Zr2Nb3MoB12 (P6/mmm), spin-orbit: if heavy by anisotropic Eliashberg theory in r²SCAN → superconducting transition temperature from anisotropic Eliashberg theory in r2SCAN, including any correction for spin-orbit coupling 11.6 K
K3Ag (C2/m), spin-orbit: if heavy by anisotropic Eliashberg theory in r²SCAN → superconducting transition temperature from anisotropic Eliashberg theory in r2SCAN, including any correction for spin-orbit coupling 0.0 K
Sc8O5N (Pmmm), spin-orbit: if heavy by anisotropic Eliashberg theory in r²SCAN → superconducting transition temperature from anisotropic Eliashberg theory in r2SCAN, including any correction for spin-orbit coupling 1.3 K
Nb3VB8 (P6/mmm), spin-orbit: if heavy by anisotropic Eliashberg theory in r²SCAN → superconducting transition temperature from anisotropic Eliashberg theory in r2SCAN, including any correction for spin-orbit coupling 9.9 K
Y3AlSi5 (P-62m), spin-orbit: if heavy by anisotropic Eliashberg theory in r²SCAN → superconducting transition temperature from anisotropic Eliashberg theory in r2SCAN, including any correction for spin-orbit coupling 4.6 K
Sc5GeS4 (I4/m) by anisotropic Eliashberg theory in r²SCAN → superconducting transition temperature from anisotropic Eliashberg theory in r2SCAN, including any correction for spin-orbit coupling 0.5 K
ScTiN2 (I41/amd), spin-orbit: if heavy by anisotropic Eliashberg theory in r²SCAN → superconducting transition temperature from anisotropic Eliashberg theory in r2SCAN, including any correction for spin-orbit coupling 5.4 K
Mg7B10O2 (R-3m), spin-orbit: if heavy by anisotropic Eliashberg theory in r²SCAN → superconducting transition temperature from anisotropic Eliashberg theory in r2SCAN, including any correction for spin-orbit coupling 32.7 K